DFT results

r2SCAN gives orthorhombic ZnMgRu2Cr in Pmmn ((100) biaxial strain, ε = +2.25%) a computed energy gap of 0.00 eV.

optB88-vdW predicts that β-O in R-3m (at 0.5 GPa) has a computed energy gap of 0.51 eV.

r2SCAN predicts that orthorhombic CoFePd2 in Imm2 (remark: doubtful: it relaxed to a cell whose proportions differ from the given one's by over 8%) has a computed energy gap of 0.00 eV.

HSE06 predicts that NTe in P-6m2 has a computed energy gap of 0.00 eV.

HSE12s gives monoclinic OsSe2Br12 in C2/m a computed energy gap of 1.47 eV.

vdW-DF-cx gives Rh7Sn in Fm-3m a computed energy gap of 0.00 eV.

HSE06 predicts that tetragonal WO3 in P4/nmm (shear strain of +1.5% between the [001] and [100] directions) has a computed energy gap of 1.72 eV. When unstrained WO3 (phase not stated) is measured, the band gap is 2.7 eV (indirect, approximate).

PBEsol+DMFT gives cubic VO2 in Fm-3m (constrained to the WO2 lattice) a computed energy gap of 0.35 eV. In the lab, unstrained VO2 (phase not stated) shows a band gap of 0.6 eV (insulating phase).

HSE06+D3 gives trigonal Al3Ga5Te3Se5 in P3m1 a computed energy gap of 1.24 eV.

HSE06 predicts that monoclinic Sc4SiS4 in Cc has a computed energy gap of 0.00 eV.

HSE06 gives triclinic VNb3O10 in P1 ((001) biaxial strain, ε = +1.6%) a computed energy gap of 3.41 eV.

PBEsol predicts that orthorhombic CaB2Se4 in Cccm has a computed energy gap of 1.33 eV.

LDA predicts that cubic GaMn3 in Fm-3m ((111) biaxial strain, ε = +3%) has a computed energy gap of 0.00 eV. As measured, unstrained GaMn3 (tetragonal DO22, I4/mmm) has a band gap of 0 eV (a metal, no gap).

HSE06 gives cubic Rh7Au in Fm-3m (-2.4% [110] uniaxial strain) a computed energy gap of 0.00 eV.

HSE03+SOC gives tetragonal Ag2Pd5S in I4mm a computed energy gap of 0.00 eV.

HSE12+SOC predicts that Ca2MgHg4Ga3 in P-4m2 has a computed energy gap of 0.00 eV.